DFT results

r2SCAN+rVV10 predicts that the reaction Ru(tmm)(CO)3 → Ru(tmm)(CO)3* (between the inhibitors; Ru(tmm)(CO)3 = tricarbonyl(trimethylenemethane)ruthenium) at a full inhibitor layer of butyl(dimethylamino)dimethylsilane (bound by SiMe2(nBu)(NMe2) → SiC8H20N* + ½ H2; 1.9 per nm²) on bare Ru(0001) (1.57 nm² cell) (remark: not checked against measurements; the inhibitors move aside, over an unknown barrier; the top may be a constrained point on the way into the layer) has a transition-state level, with the zero of energy at the separated reactants of -0.08 eV and a transition-state energy relative to the adsorbed state of 0.23 eV.

RPBE//r2SCAN+rVV10 gives the reaction CH3O3S* → CH3O2S* + O* at a full inhibitor layer of methanesulfonic acid (bound by MeSO3H → CH3SO3* + ½ H2; 5.6 per nm²) on bare TiN(100) (1.78 nm² cell) (remark: r2SCAN+rVV10 missed its lab check on layers' densities and losses) a barrier height of 1.75 eV.